ωB97X-D3(BJ) gives the gas-phase reaction Ru(acac)2(CO) + cyclo[NHSiH2NHSiH2] → RuH(cyclo[NSiH2NHSiH2])(acac)2(CO) (second reactant: a molecular model of a silazane ring of two Si; surface modeled: silicon nitride; acac: acetylacetonate) (remark: the product's new H bridges the metal and a ligand's carbon; a species has a lower, rearranged form; the path may end in a higher isomer of the product) a q_Hirshfeld(Ru) in the product of 0.57 e.

ωB97X-D3(BJ) gives the gas-phase insertion RuCl4 + SiCl2 → Ru(SiCl3)Cl3 a q_Hirshfeld(Ru) in the product of 0.36 e and a q_Hirshfeld(Si) in the product of 0.20 e.